Calculated properties

When MgPb2S3 (space group P-3m1) is calculated with PET-MAD-S 1.6 (machine-learned potential), the polycrystalline shear modulus in the Voigt-Reuss-Hill approximation is 31.04 GPa, the polycrystalline Young's modulus (Hill) is 79.69 GPa, the second-order elastic constant C11 is 92.38 GPa, the second-order elastic constant C12 is 39.77 GPa, the second-order elastic constant C13 is 46.12 GPa and the second-order elastic constant C33 is 106.0 GPa.